| crystal | case | functional | remark | lowest segregation energy, referenced to an interstitial site in bulk W (negative values favour segregation) [eV] |
|---|---|---|---|---|
| O at the Σ13 (510)[001] symmetric tilt grain boundary in bcc W | one solute atom per 0.77 nm² | r²SCAN | this method missed its lab check | -3.44 |